First-principles data

Calculations on a Cu$_2$ZnSiTe$_4$ (001) (I$\bar{4}$2m)/RbDyO$_2$ (0001) (R$\bar{3}$m) heterostructure with r2SCAN+rVV10 with HSE06 band edges (remark: 4f levels left out) yield a valence band offset (Cu$_2$ZnSiTe$_4$ relative to RbDyO$_2$) of -0.23 eV and a conduction band offset (Cu$_2$ZnSiTe$_4$ relative to RbDyO$_2$) of -4.39 eV.

Calculations on Pnma GdScO3(001) on P63/m Si3N4(10-10) with r2SCAN+rVV10 with HSE06 band edges (remark: 4f levels left out) yield a valence band offset (GdScO$_3$ relative to Si$_3$N$_4$) of -1.80 eV and a conduction band offset (GdScO$_3$ relative to Si$_3$N$_4$) of -1.30 eV.

Calculations on a TiO$_2$ (112) (I4$_1$/amd)/SrTiO$_3$ (100) (Pm$\bar{3}$m) heterostructure with r2SCAN+rVV10 (remark: this method missed its lab check) yield a valence band offset (TiO$_2$ relative to SrTiO$_3$) of -0.37 eV and a conduction band offset (TiO$_2$ relative to SrTiO$_3$) of -0.13 eV. In experiments on the interface of SrTiO3 with TiO2 (anatase), the valence band offset is 0.2 eV (TiO2's edge is the higher).

Calculations on a CuGaSe$_2$ (101) (I$\bar{4}$2d)/ZnSiAs$_2$ (101) (I$\bar{4}$2d) heterostructure, lattice match 2 with r2SCAN+rVV10 (remark: this method missed its lab check) yield a valence band offset (CuGaSe$_2$ relative to ZnSiAs$_2$) of -0.23 eV and a conduction band offset (CuGaSe$_2$ relative to ZnSiAs$_2$) of -0.99 eV.